First-principles data

With HSE, we obtain for As-site O near the Al₂O₃/In₀.₅Ga₀.₅As(001) interface with arsenic-terminated In₀.₅Ga₀.₅As (In₀.₅Ga₀.₅As side of interface 1 (upper As-terminated (001) face, against Al₂O₃), 4.4 Å deep, coordinated by 2 Ga + 2 In) (remark: one site in one model; a metastable level; includes a wider rearrangement of the stack; this method missed its lab check) a defect transition level (0/-1) above EV of In₀.₅Ga₀.₅As of 0.22 eV, an energy from the 0/-1 defect transition level up to the In₀.₅Ga₀.₅As CBM of 0.30 eV, an Et − Ev (0/-1), a-Al₂O₃ of 4.29 eV and a separation between the amorphous Al₂O₃ conduction-band edge and the 0/-1 trap level, EC − Et of 1.15 eV.